Formula  Case  Theory  Remark  Result
an O vacancy with added H near the interface of amorphous SiO2 on amorphous InGaZnO4 (model 2)  1.7 Å into the amorphous SiO2 from interface 1  DFT-HSE06  one site in one model; the passivant doesn't stay bonded at the defect  total spin moment in charge state +2 1 μ_B; shortest bond length of the H atom, to O, charge state +2 0.965 angstrom; partial charge of the hydrogen atom from intrinsic atomic orbitals, charge state +2 0.40 e; largest Hirshfeld-projected spin on any one atom, an Si atom, charge state +2 0.68 μ_B
interstitial C near the interface of SiO$_{2}$ on the polar faces of 4H-SiC  4H-SiC(0001) Si-face/SiO$_{2}$ interface 1, site 6.8 Å on the 4H-SiC side, 1 C and 2 Si bonds at charge +2 vs. 1 C and 3 Si bonds at charge -2  DFT-HSE06  one site in one model  total spin moment in charge state +1 1 μ_B; shortest bond distance from the C atom, to a neighboring C, charge state +1 1.309 angstrom; partial charge of the carbon atom from intrinsic atomic orbitals, charge state +1 -0.44 e; largest Hirshfeld-projected spin on any one atom, an C atom, charge state +1 0.29 μ_B